First-principles data

triclinic C15H15BrN2O3 [P-1] by HSE06 hybrid DFT → theoretical band gap 3.91 eV
NiSbO2 [C2221] by r2SCAN+U → theoretical band gap 0.37 eV
triclinic BaAsO3 [P1] by HSE06 hybrid DFT → theoretical band gap 4.93 eV
rhombohedral V2CSe2 [R-3m] by r2SCAN+rVV10 → theoretical band gap 0.00 eV
Pd3Au3Te8 [R-3m] by r2SCAN+rVV10 → theoretical band gap 0.00 eV
orthorhombic Ru2RhGa3 [Cmmm] by r2SCAN meta-GGA → theoretical band gap 0.00 eV
orthorhombic Rb2Li3AlO4 [Ibam] by HSE06 hybrid DFT → theoretical band gap 5.73 eV
hexagonal TbGa2 [P6/mmm] by r2SCAN meta-GGA (remark: 4f levels left out) → theoretical band gap 0.00 eV
Nb5Ga3 [I4/mcm] by r2SCAN meta-GGA → theoretical band gap 0.00 eV; vs experimental value: band gap 0 eV (tetragonal, a metal, no gap)
tetragonal CsEuBi [P4/nmm] by r2SCAN+rVV10 → theoretical band gap 0.37 eV
cubic PtAuBi [F-43m] by HSE06 hybrid DFT → theoretical band gap 0.00 eV
rhombohedral Ni2FeTi3(PO4)6 [R3] by HSE06 hybrid DFT → theoretical band gap 0.94 eV
trigonal LiYCu2P2 [P-3m1] by HSE06 hybrid DFT → theoretical band gap 0.00 eV
monoclinic BiAsSe [C2/m] by HSE06 hybrid DFT → theoretical band gap 0.00 eV
tetragonal Co2Ni9Zn [P4/mmm] by HSE06 hybrid DFT → theoretical band gap 0.00 eV
Ba2Ca3Pt4 [P21/c] by r2SCAN meta-GGA → theoretical band gap 0.00 eV